* TiV2W (P4/mmm): r2SCAN imaginary part of the interband dielectric function at 3 eV 20, imaginary part of the interband dielectric function at 5 eV 12
* V₆FeSi (Pm3̄): r2SCAN imaginary part of the interband dielectric function at 3 eV 19, imaginary part of the interband dielectric function at 5 eV 11